DFT results

r²SCAN run on orthorhombic Ge₄Ni₃Pt₃ (Amm2, no. 38), neutral missing nickel atom (9-fold site), 30-atom host supercell finished: mean radial shift ⟨Δr⟩ of the defect's first neighbours (negative if inward) = -0.036 angstrom, greatest distance moved by any host atom = 0.058 angstrom